Simulation summary

formula	space group	method	formation energy from the elements [eV atom⁻¹]
Ca3AgIn3Si2	P-62m	DFT (r2SCAN)	-0.49
Na5CoO2Te	P4/mmm	DFT (r2SCAN)	-1.23